Simulation summary

ordered Sc$_{1.5}$Al$_{0.5}$N (P6$_3$/mmc), As dopant on a N site (As$_{\mathrm{N}}$), site fraction 1/16 | vdW-DF2 | electronic DOS in a window of about ±0.4 eV centered on the Fermi energy 0.375 states/eV per atom
BaCuBi (P-6m2), neutral missing Bi atom (v$_{\mathrm{Bi}}$), 24-atom simulation cell | HSE06 hybrid DFT | electronic DOS in a window of about ±0.4 eV centered on the Fermi energy 0.389 states/eV per atom
SnZrNb2S8 (P3m1), Pb substituting for Sn, 1 in 4 | rVV10 | electronic DOS in a window of about ±0.4 eV centered on the Fermi energy 0.387 states/eV per atom
infinite-layer SrCuO$_2$, Na dopant on a Sr site (Na$_{\mathrm{Sr}}$), site fraction 1/8 | DFT (PBEsol) | electronic DOS in a window of about ±0.4 eV centered on the Fermi energy 0.343 states/eV per atom
ScTiSi (P4/nmm) | DFT (PBEsol) | electronic DOS in a window of about ±0.4 eV centered on the Fermi energy 0.924 states/eV per atom
Co₃GaAlIn₂ (C2/m) | DFT (PBEsol) | electronic DOS in a window of about ±0.4 eV centered on the Fermi energy 0.606 states/eV per atom | spin polarisation near the Fermi level -2.20 % | highest spin moment of any atom 0.351 Bohr magnetons | ΔE$_{mix}$ vs. R-3m Co$_3$GaAl$_3$ and R-3m Co$_3$GaIn$_3$ 36.31 meV per atom
Cu3Au-type PtCu$_3$, Li dopant on a Pt site (Li$_{\mathrm{Pt}}$), site fraction 1/8 | HSE06 hybrid DFT | electronic DOS in a window of about ±0.4 eV centered on the Fermi energy 0.238 states/eV per atom
MoSi2-type Ti$_2$Pd, As dopant on a Pd site (As$_{\mathrm{Pd}}$), site fraction 1/9 | r2SCAN meta-GGA | electronic DOS in a window of about ±0.4 eV centered on the Fermi energy 0.740 states/eV per atom
Nb$_3$Rh (Pm-3n), Ti dopant on a Nb site (Ti$_{\mathrm{Nb}}$), site fraction 1/24 | HSE06 hybrid DFT | electronic DOS in a window of about ±0.4 eV centered on the Fermi energy 0.526 states/eV per atom
CaAu$_2$Zn$_2$Ga$_2$ (R-3m) | r2SCAN meta-GGA | electronic DOS in a window of about ±0.4 eV centered on the Fermi energy 0.344 states/eV per atom
Hf$_2$ZrC$_3$ (C2/m), neutral missing Zr atom (v$_{\mathrm{Zr}}$), 24-atom simulation cell | r²SCAN+SOC | electronic DOS in a window of about ±0.4 eV centered on the Fermi energy 0.313 states/eV per atom
Sr$_2$Au$_3$Ga$_4$Sb (C222), Si dopant on a Ga site (Si$_{\mathrm{Ga}}$) (site 2 of 3), site fraction 1/12 | DFT-LDA | electronic DOS in a window of about ±0.4 eV centered on the Fermi energy 0.352 states/eV per atom
Nb$_6$Si$_3$S$_3$TeSe$_2$ (P31m) | DFT-LDA | electronic DOS in a window of about ±0.4 eV centered on the Fermi energy 0.439 states/eV per atom
Ca5Ir3O12 (P-62m), Li substituting for Ca (6-fold site), 1 in 10 | HSEsol | electronic DOS in a window of about ±0.4 eV centered on the Fermi energy 0.267 states/eV per atom
ordered Ba$_{0.5}$Sr$_{0.125}$Ca$_{0.375}$ (P4/mmm), neutral missing Ba atom (v$_{\mathrm{Ba}}$), 32-atom simulation cell | HSE06 hybrid DFT | electronic DOS in a window of about ±0.4 eV centered on the Fermi energy 1.369 states/eV per atom
PtPd3Bi8 (R-3), neutral Bi interstitial, 24-atom cell | HSE06 hybrid DFT (remark: doubtful: the cells may differ in a second way, such as a distortion that only some of them made, so their differences needn't come from the stated change) | electronic DOS in a window of about ±0.4 eV centered on the Fermi energy 0.408 states/eV per atom